Calculated properties

DFT (r2SCAN) gives La$_5$Rh$_2$In (space group I4/mcm, No. 140) a saturation magnetic polarisation J$_s$ of 0.064 T and a spin polarisation P(E$_F$) of -8 %.